Computed values

[r2SCAN+rVV10] polar orthorhombic ZrO2 (space group Pca2_1) with 6.25% of the cations replaced by Y and 6.25% by V, zero pressure, one Zr28Y2V2O64 SQS: Bader charge of Y (average) = 2.25 e, Bader charge of Zr (average) = 2.69 e, Bader charge of V (average) = 2.36 e, Bader charge of O (average) = -1.32 e